N in place of one Rh atom 0.8 Å below the Si-terminated MnP-type RhSi(011) surface (axes b < a < c, N relaxes off the site) was studied in RPBE on rescaled rev-vdW-DF2 geometries (remark: the same calculation in rev-vdW-DF2 missed its lab check on pure metals), where its formation energy of substitutional N at the Rh site relative to NH₃(g) − 3/2 H₂(g) and Rh(s) equals 3.40 eV and its E_seg (vs. equivalent site 3.3 Å deep, negative when this site is preferred) equals -0.34 eV. ZrO₂ (Pca2₁) doped with Te at 3.12% of the cation sublattice (unstressed, one Zr₃₁TeO₆₄ SQS, +P to −P along the lowest unconstrained path located, 32 f.u. switched) was studied in PBEsol (remark: not checked against measurements), where its transition-state energy for polarization switching, relative to the initial polar state equals 44.0 meV per formula unit. single K atom on S-deficient freestanding monolayer 1T-SnS₂, with a closest pair of S atoms removed from the top and bottom surfaces was studied in rev-vdW-DF2 on r2SCAN+rVV10 geometries (remark: not checked against measurements; the highest hop lies on one face, not in the crossing), where its activation energy for penetration of the sheet from the site where it lands equals 1.32 eV. An O atom (bonded to 3 In and 1 Zn; 3.81 Å from the defect) at an O vacancy holding one H (charge -1; as H on metal; the missing O was bonded to 4 In; nearest metals In at 1.9 Å, In at 2.0 Å, In at 2.5 Å, In at 2.7 Å and Ga at 3.6 Å) in reduced-density amorphous InGaZnO₄ (ρ = 5.53 g cm⁻³) was studied in LAK on r2SCAN geometries (remark: such values missed their lab check; a learned potential made the glass; metals trap two of the electrons, and in HSE06 such forms are almost never as stable as charge +1; includes a lasting rearrangement of the glass), where its oxygen-17 quadrupolar coupling C_Q equals 0.97 MHz.